First-principles data

r2SCAN+rVV10//rev-vdW-DF2 run on CH3OH(ads) → CH2OH(ads) + H(ads) on acetylacetonate-covered Rh(211) (1.7 ligands/nm²), 1.78 nm² cell, acac: acetylacetonate (remark: not checked against measurements; the slab's lower magnetic state isn't used) finished: ΔE_rxn (species adsorbed separately) = -0.19 eV